DFT results

Ca2Co2GaC [Immm]
functional: r2SCAN
average Ca Bader charge: 1.39 e
average Co Bader charge: -0.45 e
average Ga Bader charge: -0.44 e
average C Bader charge: -1.45 e

La2Sc2O5 [Imma]
functional: r2SCAN
Fermi-level density of states: 0.044 per eV per atom

HfPd3In2 [Cmmm]
functional: r2SCAN
hyperbolic window width: 0.00 eV
mean ε2 over 800–2500 nm (interband only, no Drude term): 37

LaPdIn5 [P4/mmm]
functional: r2SCAN
n(In 5s) per atom summed over filled states: 1.1
occupied In 5s band centre relative to EF: -5.55 eV
n(In 5p) per atom summed over filled states: 1.8
occupied In 5p band centre relative to EF: -3.04 eV

Ba4GeAs4 [P-43n]
functional: r2SCAN+rVV10
average Ba Bader charge: 1.33 e
average Ge Bader charge: 0.28 e
average As Bader charge: -1.40 e

Ca2InAl [Fm-3m]
functional: r2SCAN
mean Bader atomic volume of calcium: 15.3 Å3
mean Bader atomic volume of indium: 40.0 Å3
mean Bader atomic volume of aluminum: 37.2 Å3

Sc4PdSnO [Cmcm]
functional: r2SCAN
density of states at the Fermi level with spin-orbit coupling: 0.45 per eV per atom

CeCo2Si2 [I4/mmm]
functional: r2SCAN
L*: 75
a* coordinate in CIELAB color space: 1
CIELAB yellow-blue coordinate b*: 12
colour coordinate C* (CIELAB): 12

C6H9GdO9 [P21]
functional: r2SCAN+rVV10
conduction-band density-of-states effective mass: 21 m0
effective conduction band density of states (300 K): 2.5e+21 per cm³
ΔE to next CB (same spin): 0.00 eV
absolute energy difference between the majority- and minority-spin conduction band edges: 0.51 eV
hole effective mass mh*: 3.8 m0
density of states effective mass of holes: 2.5 m0

Nb2V4W5 [P-1]
functional: r2SCAN
ε″ (interband, 0.5 eV): 107
ε″ (interband, 0.75 eV): 54
ε″ (interband, 1 eV): 35
ε″ (interband, 1.25 eV): 29
ε″ (interband, 1.5 eV): 28
ε″ (interband, 2 eV): 25

Rb2Si2S5 [C2/c]
functional: HSE06
computed Eg^dir: 4.38 eV
computed band gap with SOC: 4.38 eV

PtCuSi [F-43m]
functional: r2SCAN
unscreened Drude plasma energy: 8.59 eV
lowest-energy plasmon: 20.51 eV
−Re(ε)/Im(ε) at a wavelength of 633 nm: 4.3
opaque-surface solar absorptance α_sol: 18 %
visible light transmission (VLT) through a 10 nm film: 51 %
mean ε2 over 800–2500 nm (interband only, no Drude term): 26

SrOs2P2 [I4/mmm]
functional: r2SCAN
ε″ (interband, 3 eV): 9.7
ε″ (interband, 5 eV): 4.9

Ba8Cu3In4N5 [Immm]
functional: r2SCAN+rVV10
L*: 69
a* coordinate in CIELAB color space: -1
CIELAB yellow-blue coordinate b*: 1
colour coordinate C* (CIELAB): 2

Np2O2Cl5 [C2/m]
functional: r2SCAN+U
Fermi-level density of states: 0.10 per eV per atom

Hf2VAl3 [P63/mmc]
functional: r2SCAN
real part of the dielectric function at 633 nm: 1.5
ε″(633 nm): 23